DFT results

Zr6FeSn2 [P-62m, No. 189]
functional: r²SCAN+rVV10
average volume per atom: 21.2 Å³/atom

Pd2InSb [P-6m2]
functional: HSEsol
N(E) within ~0.4 eV of E_F: 0.388 states/eV per atom

CdZn7S7Se [P3m1, No. 156], Br substitutional on Se (Br_Se), 1 in 4
functional: GGA-PBEsol
substitution energy: 0.65 eV

Ti4Zr2C5 [R-3m, No. 166]
functional: r²SCAN
lattice parameter along the a axis: 3.464 Å
c: 40.50 Å

ZrTiMo2C4 [P-1, No. 2], Ta substitutional on Zr (Ta_Zr), 1 in 4
functional: r²SCAN+SOC
N(E) within ~0.4 eV of E_F: 0.303 states/eV per atom

Pd12Au3Bi [P4/mmm, No. 123], Li substitutional on Pd (Li_Pd) (site 3 of 5), 1 in 24
functional: GGA-PBEsol
N(E) within ~0.4 eV of E_F: 1.023 states/eV per atom

SrLaAgIn, (110) thin film, about 8 Å thick
functional: optB86b-vdW
N(E) within ~0.2 eV of E_F: 0.854 states/eV per atom

Ti6Ru7Al16 [Fm-3m, No. 225], neutral Ru vacancy (V_Ru) (site 2 of 2), 29-atom cell, from the pure elements
functional: LDA
remark: doubtful: it includes the strain energy of another functional's geometry
E_form: 2.19 eV

BaRu2As2, (101) thin film, about 8 Å thick (on the ordered crystal's own axes), with P for the outermost As
functional: BLYP
workfunction: 3.70 eV

Ta2WMoSe8 [P-6m2], Cl substituting for Se (site 2 of 4), 1 in 32
functional: rVV10
substitution energy: 0.28 eV

Sr3SeTe2 [Immm, No. 71], (001) face, 13.8 Å film
functional: SevenNet-0 (machine-learned potential)
surface energy per unit area: 0.46 J/m2

Co3Pt4Cu [P4/mmm], (110) surface, 7.6 Å film
functional: HSE
remark: doubtful: it includes the strain energy of another functional's geometry
surface energy per unit area: 1.77 J/m2

Ti3CrTe8 [R-3m, No. 166], neutral Te vacancy (V_Te) (next to 1 Cr and 2 Ti), 24-atom cell
functional: optB88-vdW
N(E) within ~0.4 eV of E_F: 0.501 states/eV per atom
spin polarization P close to the Fermi level: 22.29 %
net magnetic moment of the simulation cell (spin only): 6.636 μ_B
maximum atom-resolved spin moment: 3.279 μ_B

Y5Ga2Sn [Fmmm, No. 69], neutral Y vacancy (V_Y) (14-fold site), 32-atom cell
functional: HSE
N(E) within ~0.4 eV of E_F: 0.603 states/eV per atom

ordered Hf0.5Ti0.5Ge2 [Amm2, No. 38]
functional: r²SCAN
remark: doubtful: it includes the strain energy of another functional's geometry
ΔE_f: -0.44 eV/atom

Na2LaSbTe4 [P2/m, No. 10]
functional: r²SCAN
elastic-constant Debye temperature T_D: 188.6 K

SrLu2O4 [Cmcm], In substituting for Sr, 1 in 4
functional: r²SCAN+rVV10
substitution energy: 4.84 eV

Ti2Si [I4/mcm, No. 140]
functional: GGA-PBEsol
average volume per atom: 15.1 Å³/atom

CsBH4, (001) thin film, about 14 Å thick (on the ordered crystal's own axes), with Br for the outermost H
functional: PBEsol+D3(BJ)
workfunction: 2.26 eV

MgCd2S2Se [Imm2, No. 44], (100) face, 6.2 Å film
functional: LDA
remark: doubtful: it includes the strain energy of another functional's geometry
surface energy per unit area: 0.57 J/m2

Cd2HgZn2S5 [Cm, No. 8], neutral Zn vacancy (V_Zn) (site 2 of 2), 30-atom cell, from the pure elements
functional: HSE
remark: doubtful: it includes the strain energy of another functional's geometry
E_form: 5.32 eV

Y4As3Te [Pmmm], I substituting for Te, 1 in 4
functional: MS0
N(E) within ~0.4 eV of E_F: 0.255 states/eV per atom

AgInSeO5 [C2/c], neutral Se vacancy, 32-atom cell
functional: GGA-PBEsol
remark: doubtful: the moment doesn't fit the electron count, so bands are partly filled on this k-mesh
net magnetic moment of the simulation cell (spin only): 0.938 μ_B
maximum atom-resolved spin moment: 0.232 μ_B

NaGeSbO5 [C2/c, No. 15], Sn substitutional on Ge (Sn_Ge), 1 in 6
functional: LDA
remark: doubtful: it includes the strain energy of another functional's geometry
substitution energy: 0.96 eV